compound	case	theory	remark	result
α-quartz SiO2(0001) with 9.7 geminal silanols per nm²	reaction O-H* + HfCl4 → O-HfCl3* + HCl (first ligand exchange), 1.44 nm² supercell	transition-state theory on RPBE//r²SCAN+rVV10	r2SCAN+rVV10 missed its lab check on barriers; a higher saddle may lie on the way; the products lie above the transition state	common logarithm of the barrier-crossing frequency per free site, in s⁻¹, from the gas at 1 Torr and 100 °C -12.9; common logarithm of the barrier-crossing frequency per free site, in s⁻¹, from the gas at 1 Torr and 200 °C -10.1; common logarithm of the barrier-crossing frequency per free site, in s⁻¹, from the gas at 1 Torr and 300 °C -8.3; common logarithm of the barrier-crossing frequency per free site, in s⁻¹, from the gas at 1 Torr and 400 °C -7.0
adsorbate-free Si(100)-p(2×2), buckled dimers	etch step CF4(g) → CF3 (on 1 Si) + F (on 1 Si) (CF4 breaking its C-F bond), 1.18 nm² supercell	transition-state theory on RPBE//r²SCAN+rVV10	not checked against measurements; a lower path may exist	log10 of the gas-surface reaction rate per open site in s⁻¹ at 1 Torr and 25 °C, gas phase as the initial state -20.6; log10 of the gas-surface reaction rate per open site in s⁻¹ at 1 Torr and 250 °C, gas phase as the initial state -10.4; log10 of the gas-surface reaction rate per open site in s⁻¹ at 1 Torr and 600 °C, gas phase as the initial state -4.8
hydrogen-terminated germanium (111) with one Ge-H bond per top-layer atom	etch step (*Ge)SiH2F + H2O(g) → *GeH + SiH2F(OH)(g) (H2O breaking the last Si-Ge back bond), cell area 1.25 nm²	transition-state theory on HSE06-D3(BJ)//r²SCAN+rVV10 with a ωB97M-V cluster correction	r2SCAN+rVV10 missed its lab check on barriers	log10 of the elementary-step rate per free surface site in s⁻¹ from the gas at p = 1 Torr and T = 25 °C -13.6; log10 of the elementary-step rate per free surface site in s⁻¹ from the gas at p = 1 Torr and T = 250 °C -7.2; log10 of the elementary-step rate per free surface site in s⁻¹ from the gas at p = 1 Torr and T = 600 °C -3.7; log10(k/s⁻¹) for barrier crossing from the adsorbed state at 25 °C -6.8; log10(k/s⁻¹) for barrier crossing from the adsorbed state at 250 °C 1.3
H-terminated Si(001)-(2×1)	reaction PH3(g) + H* → PH2* + H2(g) (exchange with a surface group; the two bonds swap partners) at a surface Ge atom next to Ge, 2.36 nm² supercell	transition-state theory on ωB97M-V//r²SCAN+rVV10 with a CCSD(T) cluster correction	not checked against measurements	common logarithm of the barrier-crossing frequency per free site, in s⁻¹, from the gas at 1 Torr and 400 °C -14.0; common logarithm of the barrier-crossing frequency per free site, in s⁻¹, from the gas at 1 Torr and 600 °C -10.0; common logarithm of the barrier-crossing frequency per free site, in s⁻¹, from the gas at 1 Torr and 800 °C -7.5; common logarithm of the barrier-crossing frequency per free site, in s⁻¹, from the gas at 1 Torr and 1000 °C -5.7; log10(k/s⁻¹) from the adsorbed state at 400 °C -6.4; log10(k/s⁻¹) from the adsorbed state at 600 °C -2.2